Crystal & Symmetry & System & Method & Result & experimental value \\
\hline
Nb2CIn MAX phase & P6_3/mmc, no. 194 & - & DFT (PBE) & density of states within about 0.2 eV of the Fermi energy 0.462 states/eV per atom & - \\
Pt3NiGe2Si2 & Pm & +3% shear strain between [010] and [100] & DFT (PBE) & density of states within about 0.2 eV of the Fermi energy 0.302 states/eV per atom; strain-induced change in total energy 3.058 meV atom⁻¹; τ 2.103 GPa & - \\
Ga4Sb3Bi & P-43m, no. 215 & (001) in-plane biaxial strain of +1.6% & DFT (PBE) & density of states within about 0.2 eV of the Fermi energy 0.029 states/eV per atom; strain-induced change in total energy 3.099 meV atom⁻¹; mean in-plane stress σ∥ (positive = tensile) 1.058 GPa & - \\
D022 titanium trialuminide & I4/mmm, no. 139 & - & DFT (PBE) & density of states within about 0.2 eV of the Fermi energy 0.444 states/eV per atom; mean magnitude of the group velocity on the Fermi surface 4.568 10⁵ m/s; Voigt–Reuss–Hill shear modulus 87.08 GPa; VRH-averaged elastic modulus E 205.1 GPa; elastic modulus C11 193.2 GPa; elastic modulus C12 84.67 GPa & shear modulus 93 GPa (tI8, polycrystal, average of single-crystal constants), Young's modulus 215 GPa, C11 217.7 GPa (tetragonal, single crystal), C12 57.7 GPa (tetragonal, single crystal) \\